DFT results

With DFT (PBEsol), we obtain for tetragonal Rh2NbHf3 (space group P4/mmm) a crystal density of 13.11 g/cm^3, a mean nearest-neighbor separation of 2.819 Å, a lattice parameter a of 3.273 Å, a cell length c of 9.866 Å and an average nearest-neighbor distance at the 14-coordinate Nb site of 3.076 Å.
Calculations on hexagonal VScB4 (space group P6/mmm) with DFT (PBEsol) yield a product of resistivity and electron mean free path in the ab plane of 13.60 10⁻¹⁶ Ω m², a ρλ figure of merit for c-axis transport of 32.12 10⁻¹⁶ Ω m², a Poisson's ratio (Voigt–Reuss–Hill average) of 0.121, a longitudinal sound speed in the polycrystalline material of 11.34 km s⁻¹, a polycrystalline transverse sound velocity of 7.442 km s⁻¹ and a Debye temperature ΘD from the average sound velocity of 1184 K.
With DFT (PBEsol), we obtain for tetragonal Rb2NaKSe2 (space group P4mm) a formation energy from the elements of -0.9 eV per atom.
Calculations on SbSAt (space group P21/m) with DFT-LDA yield a bulk modulus B of 20 GPa.
Calculations on orthorhombic RuLu2P (space group Amm2) with DFT (PBEsol) yield a Poisson's ratio (Voigt–Reuss–Hill average) of 0.304, a longitudinal sound speed in the polycrystalline material of 4.158 km s⁻¹, a polycrystalline transverse sound velocity of 2.205 km s⁻¹ and a Debye temperature ΘD from the average sound velocity of 275.5 K.
Calculations on trigonal Al2Nb3Ti3C4 (space group P-3m1) with DFT (PBEsol) yield a lowest Γ-point phonon frequency excluding acoustic modes (imaginary reported as negative) of 71.34 1/cm, a basal-plane ρe-ph at 300 K of 22.39 μΩ cm, a phonon-limited electrical resistivity ρc at 300 K of 230.9 μΩ cm, an electron-phonon coupling parameter of 0.250 and a mean free path le of conduction electrons at 300 K of 8.997 nm.
Calculations on tetragonal GaInBa10 (space group I4/mmm) with HSE12s yield a DOS near EF (about ±0.4 eV) of 1.291 states/eV per atom, a highest zone-center phonon frequency of the computed cell of 97.16 1/cm and a formation energy referenced to the P4/mmm phases of Ba5Ga and Ba5In of 3.299 meV/atom.
With DFT (PBEsol), we obtain for vacancy-ordered double perovskite Cs2PtBr6 (space group Fm-3m) a lowest Γ-point phonon frequency excluding acoustic modes (imaginary reported as negative) of 41.06 1/cm, a mean κ_lat (T = 300 K) of 0.307 W/m-K and a mean κ_lat of the monoisotopic crystal at T = 300 K of 0.306 W/m-K.